With rev-vdW-DF2, we obtain for EtSH adsorbed on bare θ-TaN(0001), ending in Ta (molecularly adsorbed at 1.12 per nm²) (remark: the surface is metastable, as it has a lower form; at best metastable, as a reacted form is lower in r2SCAN+rVV10) a shortest interfacial S-Ta bond, adsorbate S to substrate Ta of 2.46 Å.